Simulation summary

SevenNet-0 (machine-learned potential) gives a (010) slab of AuPdCa2 in P21/m, #11 (film 8.9 angstroms in thickness) a surface formation energy of 0.6 J/m².